First-principles data

We ran DFT (LDA) on an atomically thin sheet of Se4SnV (P2/m) (1 layer) and found that its density of states within about 0.2 eV of the Fermi level is 0.492 states/eV per atom, its spin polarisation near the Fermi level is 43.69 % and its largest spin moment on one atom is 0.904 μB.
When the brookite O2Ti(010) surface (13.8 Å film) is calculated with DFT-r2SCAN, the ionization potential is 8.16 eV. As measured, O2Ti (phase not stated) has an ionisation energy of 7.3 eV.